revPBE+D3 run on B2 YRh (Pm-3m) finished: spin moment of Rh = 0.00 μB
BEEF-vdW run on HfRh (Pm-3m) finished: spin moment of Rh = 0.00 μB
vdW-DF-cx run on L21 Rh2MnSn finished: spin moment of Rh = 0.00 μB, spin moment of Mn = 3.68 μB
MS2 run on Rh2Si (#62) finished: spin moment of Rh = 0.00 μB
revPBE run on Rh2FeSn (#139) finished: spin moment of Rh = 0.40 μB, spin moment of Fe = 3.21 μB
r²SCAN+D4 run on Heusler Rh2MnGe (#225) finished: spin moment of Rh = 0.55 μB, spin moment of Mn = 3.86 μB